First-principles data

formula	space group	case	method	remark	result
Si3Ge2Sn	P3m1	-	revTPSS	-	calculated widest gap near the Fermi level 0.236 eV; calculated gap between filled and empty levels 0.236 eV
rammelsbergite (nickel diarsenide)	Pnnm, No. 58	(100) surface, 7.0 Å film	r²SCAN	-	density of states within about 0.2 eV of the Fermi level 0.461 states/eV per atom
cubic strontium fluoride(111) slab	Fm-3m, No. 225	13.2 Å film	r²SCAN	-	calculated band gap 7.23 eV
indium monosulfide	P63/mmc, No. 194	two-dimensional crystal, 1 layer	HSE06	-	ionization potential 6.95 eV
3R-copper indium oxide(10-10) slab	-	5.8 Å film	PBE	-	work function 5.50 eV
SnGeO4	P21/c, No. 14	-	PBE	-	lattice constant a 5.539 Å; lattice constant b 4.693 Å; lattice constant c 5.554 Å; density 6.358 g/cm³; mean distance to the nearest neighbour 1.935 Å; β of the conventional cell 112.5 °
Al10Sb5PAs4	P1, No. 1	-	PBEsol	-	volume 25.6 Å³ per atom
KO3Br	R3m, No. 160	-	PBEsol	-	mean electron effective mass 0.67 electron masses
SnSiGe2	Pm, No. 6	Sb substituting for Ge (site 4 of 6), 16.7% Sb	r²SCAN	-	density of states within about 0.4 eV of the Fermi level 0.249 states/eV per atom
ZrTiSi4(110) slab	C2/m, No. 12	10.5 Å film	PBE	-	work function 3.32 eV
galena (PbS)	Fm-3m	As substituting for S, 1 in 16	PBE	-	lattice constant a 6.001 Å; mean distance from the doped site to its 6 nearest neighbours 2.974 Å; change in volume per atom -0.578 %
half-Heusler LiMgBi	F-43m	neutral Mg vacancy, 24-atom cell	PBEsol	doubtful	net spin moment of the cell 0.218 μB; largest spin moment on one atom 0.016 μB